Calculated properties

RPBE on r2SCAN geometries predicts that Au interstitial in a-Ru50Ti50 (inserted into the largest voids, then relaxed, average over sites) (remark: the same calculation in r2SCAN missed its lab check; a learned potential made the glass; other atoms move most in some hops; single hops understate the barrier to diffusion) has a minimum migration energy for one hop of 1.09 eV. RPBE on r2SCAN geometries gives Hf interstitial in a-WSi2 (inserted into the largest voids, then relaxed, average over sites) (remark: the same calculation in r2SCAN missed its lab check; a learned potential made the glass; single hops understate the barrier to diffusion) a minimum migration energy for one hop of 1.53 eV and an E_sol(TS) of the lowest-barrier hop, ref. bulk Hf of 0.42 eV. DFT (r2SCAN) gives Pd interstitial in a-WSi2 (inserted into the largest voids, then relaxed, average over sites) (remark: this method missed its lab check; a learned potential made the glass; other atoms move most in some hops; single hops understate the barrier to diffusion) a minimum migration energy for one hop of 0.89 eV and an E_sol(TS) of the lowest-barrier hop, ref. bulk Pd of -0.09 eV. DFT (r2SCAN) predicts that Na interstitial in a-Pd80Si20 (inserted into the largest voids, then relaxed, average over sites) (remark: this method missed its lab check; a learned potential made the glass; single hops understate the barrier to diffusion) has a minimum migration energy for one hop of 0.94 eV. DFT (r2SCAN) predicts that Li interstitial in a-W39Si23N38 (inserted into the largest voids, then relaxed, average over sites) (remark: this method missed its lab check; a learned potential made the glass; the glass settled further at some sites; single hops understate the barrier to diffusion) has a minimum migration energy for one hop of 0.74 eV and an E_sol(TS) of the lowest-barrier hop, ref. bulk Li of -0.60 eV. PBEsol on r2SCAN geometries predicts that an extra Ga atom in amorphous Ta4N5 (relaxed from the largest voids, mean over sites) (remark: the same calculation in r2SCAN missed its lab check; a learned potential made the glass; some hops end in hardly any well; other atoms move most in some hops; some hops don't start from their lowest state; single hops understate the barrier to diffusion) has a minimum migration energy for one hop of 1.08 eV. DFT (r2SCAN) gives an extra Pt atom in amorphous Pd80Si20 (relaxed from the largest voids, mean over sites) (remark: this method missed its lab check; a learned potential made the glass; some hops end in hardly any well; single hops understate the barrier to diffusion) a minimum migration energy for one hop of 0.88 eV. RPBE on r2SCAN geometries gives an extra Ga atom in amorphous Zr41Si11N48 (relaxed from the largest voids, mean over sites) (remark: the same calculation in r2SCAN missed its lab check; a learned potential made the glass; the glass settled further at some sites; some hops end in hardly any well; single hops understate the barrier to diffusion) a minimum migration energy for one hop of 1.10 eV and an E_sol(TS) of the lowest-barrier hop, ref. bulk Ga of 1.85 eV. PBEsol on r2SCAN geometries gives B interstitial in a-ZrB2 (inserted into the largest voids, then relaxed, average over sites) (remark: the same calculation in r2SCAN missed its lab check; a learned potential made the glass; single hops understate the barrier to diffusion) a minimum migration energy for one hop of 1.28 eV and an E_sol(TS) of the lowest-barrier hop, ref. bulk B of 0.74 eV. DFT (r2SCAN) predicts that W interstitial in a-Mo2C (inserted into the largest voids, then relaxed, average over sites) (remark: this method missed its lab check; a learned potential made the glass; other atoms move most in some hops; some hops end in hardly any well; single hops understate the barrier to diffusion) has a minimum migration energy for one hop of 2.40 eV and an E_sol(TS) of the lowest-barrier hop, ref. bulk W of 3.80 eV.